NiSi₂/GaN/NiSi₂ stack in short circuit ((0001)-oriented wurtzite film, Si-terminated (111) electrodes), 8 cation planes thick, fluorite-type NiSi2 strained to fit the film, abrupt single-domain model, at the interface that the polarization points away from | r2SCAN+rVV10 (remark: not checked against measurements) | areal density of contacts from the film's N to the electrode's Si 8.6 per nm² | shortest length of contacts from the film's N to the electrode's Si 1.83 Å | mean length of contacts from the film's N to the electrode's Si 1.83 Å | areal density of contacts from the film's N to the electrode's Ni 2.9 per nm² | shortest length of contacts from the film's N to the electrode's Ni 2.08 Å | mean length of contacts from the film's N to the electrode's Ni 2.08 Å
otherwise clean Si(001)-2×1, reaction AlCl2* → AlCl* + Cl* (decomposition of an adsorbed fragment; the group's Cl moves to a surface Si atom that is two bonds from its site, and its Al atom bonds to a surface Si atom that is three or more bonds from its site) at the two atoms of one dimer (Si-AlCl2 and Si-Cl), 2.36 nm² cell | transition-state theory on r2SCAN+rVV10 (remark: this method missed its lab check on barriers; the saddle may be that of another motion; the surface rearranged as it relaxed) | log10 of the rate constant of crossing the barrier in s⁻¹ (from an intermediate, 400 °C) 10.3 | log10 of the rate constant of crossing the barrier in s⁻¹ (from an intermediate, 600 °C) 10.9 | log10 of the rate constant of crossing the barrier in s⁻¹ (from an intermediate, 800 °C) 11.3 | log10 of the rate constant of crossing the barrier in s⁻¹ (from an intermediate, 1000 °C) 11.6
hexagonal TaN in No. 187, B trapped at a vacancy of N, B neighboring 6 Ta, incl. N vacancy formation, μ_B from B₂H₆ with H₂ as product, μ_N from pure N | PBEsol on rescaled r2SCAN geometries (remark: not checked against measurements) | solution energy (without zero-point energy) 3.12 eV | solution energy (with zero-point energy from r2SCAN) 2.82 eV
cubic Ni in No. 225, solute Cd on the (100) surface, substitutional Cd on a top-layer Ni site at the step foot of unreconstructed vicinal (9 -1 1), 11.0 Å wide terraces, one Cd every 7.3 Å along the [011] step direction | RPBE on rescaled PBEsol geometries | magnetic moment of Cd 0.0 μB
Ti3Si in P42/n | rev-vdW-DF2 | harmonic enthalpy of formation at 298 K -0.491 eV/atom
gas-phase ion-pair dissociation e⁻ + ReO₂F₂ → ReOF₂⁺ + O⁻ + e⁻ | ωB97M-V//ωB97X-D3(BJ) (remark: not checked against measurements; a ground state's spin is unsure) | thermochemical threshold energy at 0 K 13.68 eV
the gas-phase dissociative ionization e⁻ + SbH → Sb + H⁺ + 2 e⁻ | ωB97M-V//ωB97X-D3(BJ) (remark: not checked against measurements) | thermochemical threshold energy at 0 K 15.97 eV
gas-phase dissociative electron attachment e⁻ + TaCl4(OiPr) → TaCl3(OiPr)⁻ + Cl | B2GP-PLYP-D3(BJ)//ωB97X-D3(BJ) (remark: not checked against measurements) | thermochemical threshold energy at 0 K 2.61 eV
amorphous In-Ga-Zn-O (In:Ga:Zn = 10:1:1), O atom (bonded to 3 In; 3.07 Å from the defect) at an O vacancy holding one H (charge -1; as H on metal; the missing O was bonded to 4 In; nearest metals In at 2.2 Å, In at 2.4 Å, In at 2.5 Å, In at 2.6 Å and In at 2.6 Å) | r2SCAN (remark: such values missed their lab check; a learned potential made the glass; it may ionize in a larger cell; metals trap two of the electrons, and in HSE06 such forms are almost never as stable as charge +1) | quadrupole coupling C_Q of ¹⁷O 4.80 MHz | field-gradient asymmetry η 0.34
SiBr₄ on Si-terminated Mo₅Si₃(110) | rev-vdW-DF2 | longest Br-Si bond length within the adsorbate 2.22 Å
fcc Ir Σ5 (001) twist grain boundary containing N, one solute per 0.74 nm² of boundary area | PBEsol (remark: only its sign in r2SCAN was checked against measurements) | Rice-Wang change in the work of separation per solute atom (negative if embrittling) (solute at its most stable site on either fracture surface) -2.26 eV
amorphous gallium zinc oxide with an atomic Ga:Zn ratio of 1:5, H atom (neighbours Ga at 1.66 Å (which has 3 O), Zn at 1.71 Å (3 O); nearest O at 2.68 and 2.71 Å) at an O vacancy holding two H (charge 0; as two H on metals; the missing O was bonded to 2 Ga and 1 Zn; nearest metals Ga at 1.7 Å, Zn at 1.9 Å, Ga at 2.9 Å, Zn at 3.4 Å and Zn at 3.6 Å) | HSE06 on r2SCAN geometries (remark: such values missed their lab check, which had only other elements; a learned potential made the glass; includes a lasting rearrangement of the glass) | quadrupole coupling C_Q of ²H 0.060 MHz | field-gradient asymmetry η 0.63
Si–O bond scission in Si(OH)₃-OSi(OH)₃, a molecular model of SiO₂, via acidic hydrolysis with H₃O⁺ in water, 4 added explicit waters, c(etchant) = 1 mol/L, along the associative path | r2SCAN-D4/SMD//B3LYP-D4 (remark: this method missed its lab check; in ωB97M-V/SMD it lies below a neighboring minimum, so is no barrier from that side; a structure keeps a stray imaginary mode; probably too high, as the hydronium must stay beside the bond) | Gibbs energy of the third transition state relative to the separated reactants (H transfer, 25 °C) 66.3 kJ/mol
intermediate state in Zr-O bond cleavage by F⁻(aq) in ZrO₂ modeled as the cluster Zr(OH)₃-OZr(OH)₃, 3 further explicit waters, etchant at 1 mol/L, a path on which the metal first binds the new group; at this point: with the bond whole and a new group other than water on the metal | ωB97M-V/SMD//B3LYP-D4 | Zr-O Wiberg bond order (bond to the leaving group) 0.45 | intrinsic atomic orbital charge on the central Zr 1.74 e | intrinsic atomic orbital charge on the leaving O -0.83 e | Zr-F Wiberg bond order (new bond) 0.53
8-layer WSe₂ slab with the stacking sequence AbA BcB CaC AbA BcB CaC AbA BcB, sites labeled bottom to top, uppercase for anions and lowercase for cations | HSE06 on r2SCAN+rVV10 geometries (remark: not checked against measurements) | mean electrostatic potential at layer 8's atoms minus layer 7's (from the bottom) -51.9 mV
pristine AlN(10-10), O atom (bonded to H and C; donating an H bond to N) of intact adsorbed HCOOH, at a coverage of 1.08/nm² | PBEsol ΔSCF on r2SCAN+rVV10 geometries (remark: its lab check passed, but had no case like this; at best metastable, as a reacted form is lower) | core-level O 1s binding energy (from the vacuum level of the adsorbate-free surface, calibrated to one measured line) 536.83 eV